Computed values

When diffusion of the interstitial C along the Σ11 (113)[1-10] symmetric tilt grain boundary in L12 Al3Sc is calculated with GGA-PBEsol (remark: not checked against measurements), the energy change on moving the defect from bulk Al₃Sc to the boundary (negative if energetically favourable) is -0.41 eV.